PBE+D3(BJ) predicts that a (112̄0) slab of In₂AlSbAs₂ [P3m1] (8.7 Å thick) (remark: doubtful: it includes the strain energy of another functional's geometry) has a surface energy per unit area of 0.56 J/m².

PBEsol gives CdCuSe₂ [R3m] an electronic DOS in a window of about ±0.2 eV centered on the Fermi energy of 0.551 states/eV per atom and an average v_F of 4.188 10⁵ m/s.

r2SCAN+rVV10 predicts that ZrSnS₄ [C2/m] has a calculated E_g of 0.33 eV.

PBE predicts that Sn incorporated on the Al sublattice (site 2 of 2) in Ga₂AlN₃ [P3m1] (16.7% Sn-doped) has a unit-cell parameter a of 3.221 Å, a c-axis lattice parameter of 15.69 Å, a ⟨d⟩ from the doped site to its 4 NNs of 2.162 Å and a volume change per atom of 3.179 %.

r2SCAN gives a neutral P-site vacancy in a sheet of Cu₂WP₂Cl₂ (periodic cell with 28 atoms) a separation of the outermost nuclei along the surface normal of 3.601 Å, an avg. 1NN radial relaxation around the defect (+ outward, − inward) of -0.081 Å and a greatest distance moved by any host atom of 0.789 Å.

PBEsol predicts that TaMoS₂Se₂ [Pm] (remark: doubtful: it includes the strain energy of another functional's geometry) has a formation enthalpy of -0.92 eV/atom.

PBEsol predicts that a (010) slab of Y₂Sc₃N₅ [Immm] (4.6 Å thick) has an average distance from each atom to its closest neighbor of 2.155 Å, a slab thickness between the outermost nuclei of 2.791 Å and a minimum nearest-neighbour distance of 2.092 Å.

PBEsol gives TiVO4 [Pc] an average nearest-neighbor distance around Ti (CN = 6) of 1.964 Å.

PBEsol predicts that the (001) surface of Co [Fm-3m] (10.4 Å film) has an electronic DOS in a window of about ±0.2 eV centered on the Fermi energy of 1.131 states/eV per atom, a spin polarization around the Fermi energy of -74.41 % and a largest atomic spin magnetic moment of 1.879 Bohr magnetons.

PBE predicts that NbTaV₂O₈ [Pm] has a calculated E_g of 0.00 eV.

LDA gives a freestanding sheet of Sn₃ZnO₄ [Pmm2] (2 monolayers) (remark: doubtful) a valence band maximum below the vacuum level of 4.77 eV.

PBE predicts that a (112̄0) slab of ordered Cd₀.₅Hg₀.₅Te [R3m] (9.4 Å thick) has an electron affinity χ of 4.24 eV.

LDA predicts that Cd₃ZnTe₂S₂ [Cmm2] has a polycrystalline longitudinal sound velocity of 3.885 km/s, a transverse sound velocity v_t of the polycrystalline aggregate of 1.675 km/s and a θ_D from elastic constants of 189.2 K.

RPBE+D3 predicts that a (010) surface slab of GaAl₂P₃ (slab thickness ca. 12 Å, Miller indices {110} in the underlying cubic lattice, N substitution at the outermost P positions) has an electron affinity χ of 3.93 eV.

PBE gives AuPTeI [Pmc2₁] a calculated E_g of 0.00 eV.

AM05 predicts that a (112̄0) slab of InGaAsSb [P3m1] (8.6 Å thick) (remark: doubtful: it includes the strain energy of another functional's geometry) has a surface energy per unit area of 0.27 J/m².